{"compound": "Zr4AuGe", "space_group": "P4/mcc", "method": "PET-OMat-S (machine-learned potential)", "stiffness matrix element C44 [GPa]": 51.64, "Poisson's ratio from the Hill-averaged bulk and shear moduli": 0.360, "longitudinal sound speed in the polycrystalline material [km s⁻¹]": 4.309, "isotropic aggregate VS [km s⁻¹]": 2.012, "elastic Debye temperature θD [K]": 245.3}